According to PET-OMAD-S (machine-learned potential), a neutral H interstitial in Pd6B (C2/c) (42-atom cell, B-rich) has a defect formation energy of -0.30 eV.